GGA-PBEsol gives a Cu atom occupying a Si lattice site in B20 NiSi [P213] (1 of 16 replaced) a DOS near EF (about ±0.4 eV) of 0.321 states/eV per atom.